Simulation summary

RPBE//r2SCAN+rVV10 predicts that a neutral Al atom on Si's site in clean Si(001)-2×1 terminated by a monolayer of Sb (2.36 nm² supercell) (remark: r2SCAN+rVV10 missed its lab check; includes a rearrangement of the surface; its electronic state is in doubt) has a segregation energy from the ninth atomic layer to the third atomic layer (under a dimer row) (negative if favourable) of 0.09 eV.
rev-vdW-DF2//r2SCAN+rVV10 gives a neutral Sn atom on Ge's site in bare germanium (001) wafer surface, 2×1 reconstructed (1.28 nm² supercell) (remark: r2SCAN+rVV10 missed its lab check; includes a rearrangement of the surface) a segregation energy from the ninth atomic layer to the third atomic layer (under a dimer row) (negative if favourable) of -0.15 eV.